Computed values

| compound | symmetry | theory | remark | average electron effective mass [m_0] |
|---|---|---|---|---|
| Cd4HgSTe4 | R3m | HSE06 | - | 0.08 |
| LiAl2TaO6 | Pnnm | AK13 | doubtful | 2.07 |
| Na2PtS2 | Immm | mBJ | doubtful | 0.55 |
| Cs2SnHgBr6 | R-3 | r²SCAN | doubtful | 0.18 |